HgMnRbCsF6 (space group F-43m) / PET-OMat-S (machine-learned potential) (remark: doubtful: the cell and its end members may not have kept one structure) / ΔH_mix relative to Rb2MnHgF6 (Fm-3m) and Cs2MnHgF6 (Fm-3m) -27.59 meV atom⁻¹